Simulation summary

We ran MACE-MPA-0 (machine-learned potential) on CsCaP (P4/nmm) and found that its lowest ω_opt(Γ) (< 0 if imaginary) is 54.79 1/cm. When ordered Cd0.25Zn0.75Se0.75Te0.25 (R3m) is calculated with MACE-MPA-0 (machine-learned potential), the lowest ω_opt(Γ) (< 0 if imaginary) is 32.06 1/cm. We ran PBEsol on Ta6FeSb2 (P-62m) and found that its lowest ω_opt(Γ) (< 0 if imaginary) is 42.62 1/cm. When MoRu4Co3 (Cmm2) is calculated with PET-OMat-S (machine-learned potential), the lowest ω_opt(Γ) (< 0 if imaginary) is 115.2 1/cm. When TiV4W (F-43m) is calculated with PET-OMat-S (machine-learned potential), the lowest ω_opt(Γ) (< 0 if imaginary) is 159.3 1/cm. We ran PET-OMAD-S (machine-learned potential) on Ca3Ag2AsP3 (Cm) and found that its lowest ω_opt(Γ) (< 0 if imaginary) is 79.59 1/cm. When Co4NiCu5 (P3m1) is calculated with MACE-MPA-0 (machine-learned potential), the lowest ω_opt(Γ) (< 0 if imaginary) is 35.59 1/cm. When PdNiSi (P4/nmm) is calculated with PET-OMat-S (machine-learned potential), the lowest ω_opt(Γ) (< 0 if imaginary) is 118.5 1/cm.